Simulation summary

| crystal | symmetry | system | experiment | method | remark | computed VBM–CBM gap [eV] |
|---|---|---|---|---|---|---|
| SmIr₂Ge₂ | No. 139 | - | - | TM | doubtful: the cell isn't fully relaxed | 0.00 |
| Ti₃ZrRu₄ | No. 47 | in the Ti₃NbRu₄ lattice | - | HSE06 | - | 0.00 |
| 2H-ScCuO₂ | - | - | ScCuO2 (phase not stated): band gap = 3.5 eV | revM11 | - | 9.59 |
| MgPb2SSe2 | Cmc21 | - | - | HISS | - | 1.89 |